First-principles data

When the band of the bend of OH bonded to Si (mixed with the antisymmetric Si-O stretch of OH bonded to Si; the 2nd highest in wavenumber of 3 such; one mode per cell) at the reacting site after the step (O)2Hf(NEtMe)2* + H2O → (O)2Hf(NEtMe)(OH)* + HNEtMe (earlier: Hf(NEtMe)4 binds at O-H and loses NEtMe as HNEtMe, then the grafted group loses NEtMe as HNEtMe to another O-H) on a-SiO<sub>2</sub> with 4.1 surface OH sites per nm² (1.5 nm² surface cell) is calculated with r2SCAN+rVV10 (remark: such values missed their lab check in r2SCAN+rVV10; one small patch, and a learned potential made the glass; the product may have lower forms), the harmonic wavenumber is 943 cm-1 and the harmonic wavenumber with D in place of H is 746 cm-1.